DFT (r2SCAN) run on Mn on the Al site at the coincidence interface between NiAl(110) and Ta-terminated TaN(0001) in the WC structure, ground-state solute site, one solute per 1.51 nm² of interface, lattice-matched at 13:20 surface cells with a 16.1° twist, TaN strained by 1.5% and -0.6% (remark: an idealized interface, with no sites tried inside the TaN) finished: smallest Mn-Ni spacing around the Mn solute = 2.47 Å, smallest Mn-Al spacing around the Mn solute = 2.51 Å, smallest Mn-Ta spacing around the Mn solute = 2.58 Å, Q_Bader(Mn solute) = 0.22 e, atomic magnetic moment of the Mn solute, Hirshfeld partitioning = 3.35 Bohr magnetons, Mn solute Voronoi volume = 13.3 Å³